r2SCAN+rVV10 gives an unsupported 8-cation-layer (101) slab cleaved from ferroelectric o-Hf₀.₅Zr₀.₅O₂ (Pca21) (polar axis along [001], Hf and Zr ordered in alternate layers, 1×2 supercell, F⁻ adsorbates (positive face) paired with substitutional F_O (negative face), 1 of each per 74 Å²) (remark: not checked against measurements) an effective coordination number (ECoN) of cation layer 7 from the positive polar face of 6.4 and an effective coordination number (ECoN) of cation layer 8 from the positive polar face of 5.2.
r2SCAN+rVV10 predicts that a rhombohedral HfO₂ (111) slab model (space group R3, No. 146, 8 cation layers, no substrate) (surfaces labeled by the direction of P in the as-cut film, nothing adsorbed, axes of the 5.1 × 5.1 × 5.1 Å cell) (remark: not checked against measurements; the film left that phase as it relaxed, and what it became depends on the search) has an effective coordination number (ECoN) of cation layer 7 from the positive polar face of 6.7 and an effective coordination number (ECoN) of cation layer 8 from the positive polar face of 5.7.
r2SCAN+rVV10 predicts that a free-standing (101) film of 8 cation layers cut from polar orthorhombic (Pca21) ZrO2 (polar axis c, with 3 H2O taken up on each face and 1 × (H⁺ taken off on the positive face and H⁺ added on the negative face) per 37 Å² cell) (remark: not checked against measurements) has an effective coordination number (ECoN) of cation layer 7 from the positive polar face of 6.9 and an effective coordination number (ECoN) of cation layer 8 from the positive polar face of 6.5.